Computed values

When orthorhombic Y2BiNpO8 (Cmmm, #65) is calculated with r²SCAN, the nearest neighbours (Np–O) is 2.03 Å, the nearest neighbours (Bi–O) is 2.14 Å and the nearest neighbours (Y–O) is 2.22 Å.

When tetragonal GdAuTe2 (P-42_1m, #113) is calculated with r²SCAN+rVV10, the hole mass (in the ab plane) is 0.40 m_e and the hole mass (along c) is 0.50 m_e.

We ran r²SCAN+U on triclinic ZnV4(PO4)6 (P-1, #2) and found that its electrons per atom (filled shells, Zn 3d) is 9.9, its band centre from the valence band top (filled shells, Zn 3d) is -4.25 eV, its electrons per atom (filled shells, V 3d) is 2.9, its band centre from the valence band top (filled shells, V 3d) is -3.61 eV, its electrons per atom (filled shells, P 3p) is 1.0 and its band centre from the valence band top (filled shells, P 3p) is -6.06 eV.

When orthorhombic SrPrCuSe2S (Cmcm, #63) is calculated with r²SCAN, the nearest neighbours (Cu–S) is 2.45 Å, the nearest neighbours (Cu–Se) is 2.47 Å, the nearest neighbours (Pr–S) is 2.86 Å and the nearest neighbours (Sr–S) is 3.04 Å.

We ran r²SCAN on ScZnGa (P-6m2) and found that its interband ε2 (0.5 eV) is 29, its interband ε2 (0.75 eV) is 23, its interband ε2 (1 eV) is 18, its interband ε2 (1.25 eV) is 19, its interband ε2 (1.5 eV) is 20 and its interband ε2 (2 eV) is 14.

When RbNaNiP2 (Cmcm) is calculated with r²SCAN shifted to the HSE06 gap, the refractive index at long wavelengths is 2.75, the electronic permittivity is 7.59, the refractive index at 589 nm is 3.61, the birefringence at long wavelengths is 0.515, the birefringence at 589 nm is 1.520 and the onset of direct absorption at 1 per μm is 1.94 eV.

We ran r²SCAN+rVV10 on rhombohedral Sc2Te3 (R-3, #148) and found that its energy of formation is -1.4 eV per atom.

When tetragonal NbCoNiB2 (I-4m2, #119) is calculated with r²SCAN, the electrons per atom (filled shells, B 2p) is 2.7 and the band centre from the Fermi level (filled shells, B 2p) is -4.46 eV.